| Crystal | Space group | System | Theory | Remark | net μ_spin per cell [Bohr magnetons] | Highest spin moment of any atom [Bohr magnetons] |
|---|---|---|---|---|---|---|
| ordered Hf0.25Ti0.25Zr0.5O2 | No. 42 | fluorine on the oxygen site (FO) (4-fold site), 1/16 substitution | PBEsol | doubtful: it relaxed to a cell whose proportions differ from the given one's by over 8% | 1 | 0.487 |